DFT results

PBEsol predicts that HfO2: polar orthorhombic HfO2 with 2 Si and 2 H added, and 2 Hf removed, structure a7e89c has a net change in energy since the start of -2.37 eV.
PBEsol gives Si: the Si(001) surface with 3 O added, structure e5021b a net change in energy since the start of -0.52 eV.